First-principles data

RPBE//r²SCAN+rVV10 run on Si(111) with every top Si atom bearing a single H, etch step (*Si)GeCl3 + HF(g) → *SiH + GeCl3F(g) (HF breaking the last Ge-Si back bond), 1.15 nm² slab cell (remark: not checked against measurements) finished: adsorption energy before reaction (negative if bound) = -0.05 eV, reaction energy (from the separated reactants to the separated products) = -0.23 eV, reaction energy (from the separated reactants to the adsorbed products, before desorption) = -0.07 eV, desorption energy of the gaseous product = -0.16 eV